First-principles data

Task: estimate the perturbation theory (r2SCAN) result for Hf3N4 (Fd-3m) (temperature: 300, bands: hse06, carriers: electrons, doping: 19).
Answer: electronic permittivity, as AMSET was given it 8.0

Q: What does perturbation theory (r2SCAN) give for Hg3AsS4Cl (P63mc) (temperature: 300, bands: hse06, carriers: electrons, doping: 19)?
A: The electronic permittivity, as AMSET was given it is 6.9.

Q: What does perturbation theory (r2SCAN) give for BaP8 (P-1)?
A: The electronic permittivity, as AMSET was given it is 9.9.

Q: What does perturbation theory (r2SCAN) give for defect chalcopyrite ZnGa$_{2}$Se$_{4}$ (temperature: 300, bands: hse06, carriers: holes, doping: 19)?
A: The electronic permittivity, as AMSET was given it is 6.8.

Q: What does perturbation theory (r2SCAN) give for Li$_{6}$BeO$_{4}$ (#186) (temperature: 300, bands: hse06, carriers: holes, doping: 19)?
A: The electronic permittivity, as AMSET was given it is 2.8.

Q: What does perturbation theory (r2SCAN) give for Mg2TeI2 (R-3m)?
A: The electronic permittivity, as AMSET was given it is 5.0.

Task: estimate the perturbation theory (r2SCAN) result for SnSe$_{2}$ (#166) (temperature: 300, bands: hse06, carriers: electrons, doping: 19).
Answer: electronic permittivity, as AMSET was given it 8.2

Task: estimate the perturbation theory (r2SCAN) result for LuYCBr$_{2}$ (#156) (temperature: 300, bands: hse06, carriers: electrons, doping: 19).
Answer: electronic permittivity, as AMSET was given it 6.7

Q: What does perturbation theory (r2SCAN) give for Rb$_{2}$CaBiI (#129) (temperature: 300, bands: hse06, carriers: electrons, doping: 19)?
A: The electronic permittivity, as AMSET was given it is 4.3.

Task: estimate the r²SCAN result for MgGa$_{2}$Te$_{4}$ (#111) (temperature: 300, carriers: electrons, doping: 19).
Answer: electronic permittivity, as AMSET was given it 7.9

Task: estimate the perturbation theory (r2SCAN) result for LiNbCl$_{6}$ (#148) (temperature: 300, bands: hse06, carriers: holes, doping: 19).
Answer: electronic permittivity, as AMSET was given it 4.1

Q: What does perturbation theory (r2SCAN) give for gamma-Ca$_{2}$GeO$_{4}$?
A: The electronic permittivity, as AMSET was given it is 3.0.

Q: What does perturbation theory (r2SCAN) give for NaCuO2 (C2/m)?
A: The electronic permittivity, as AMSET was given it is 5.0.

Q: What does perturbation theory (r2SCAN) give for RbCuPdSe$_{5}$ (#11)?
A: The electronic permittivity, as AMSET was given it is 8.3.

Q: What does perturbation theory (r2SCAN) give for La$_{3}$InAl$_{2}$H$_{18}$ (#147) (temperature: 300, bands: hse06, carriers: holes, doping: 19)?
A: The electronic permittivity, as AMSET was given it is 6.0.